tetragonal Y2ScInN4 (No. 139), neutral Y vacancy (V_Y), 32 atoms/cell; DFT-PBE; mean radial displacement of the defect's first coordination shell (positive outward): 0.100 angstrom; maximum host-atom displacement: 0.169 angstrom